| Crystal | Symmetry | System | Functional | Remark | Workfunction [eV] |
|---|---|---|---|---|---|
| ScV2Ga4 | I4/mmm, No. 139 | (101) surface, film 12.0 angstroms in thickness | DFT (r2SCAN) | - | 4.73 |
| Sr2CoTcO6 | I4/m, No. 87 | (100) surface, film 8.2 angstroms in thickness | DFT (PBEsol) | not the ground state | 4.50 |
| Au3Cu2 | Immm | (001) surface, 22.5 Å film | DFT (PBEsol) | - | 5.11 |
| Ra2TeF2 | I4/mmm, No. 139 | (100) surface, film 6.6 angstroms in thickness | DFT (r2SCAN) | - | 2.78 |
| Rh2Pd13 | P-1, No. 2 | (001) surface, film 7.6 angstroms in thickness | HISS | - | 4.54 |
| Pd2Se3 | R-3c, No. 167 | (0001) surface, film 5.5 angstroms in thickness | DFT (LDA) | - | 5.77 |
| Pd3Zn2Al2 | R-3m, No. 166 | (0001) surface, film 6.8 angstroms in thickness | WC | doubtful | 3.72 |
| YPt3As | I4mm, No. 107 | (100) surface, film 10.0 angstroms in thickness | r2SCAN+SOC | - | 4.01 |
| Ta2Se | - | V_{Ta}^0 (13-fold site) in a sheet, 54-atom simulation cell | mBEEF | doubtful | 4.14 |
| Sc4Pt2AgZn | R-3m | (11-20) surface, 7.0 Å film | HISS | - | 3.77 |
| Hf3Ti2C2N3 | Imm2, No. 44 | (010) surface, film 4.5 angstroms in thickness | hybrid DFT (HSE06) | - | 2.30 |
| VIrGa | P-62m, No. 189 | (10-10) surface, film 18.6 angstroms in thickness | DFT (r2SCAN) | - | 4.62 |
| AgCuNiSn | Ama2, No. 40 | (100) surface, film 8.7 angstroms in thickness | SG4 | - | 4.50 |
| Ag2GaAl4 | R-3m | (11-20) surface, 4.5 Å film | hybrid DFT (HSE06) | - | 4.26 |
| PtNi5 | P4/mmm, No. 123 | (110) surface, film 7.3 angstroms in thickness | r2SCAN+rVV10 | - | 5.09 |
| Fe3Sn | - | thin (10-10)-oriented layer, ~9 Å thick, outermost Sn replaced by Ga | hybrid DFT (HSE06) | doubtful | 4.44 |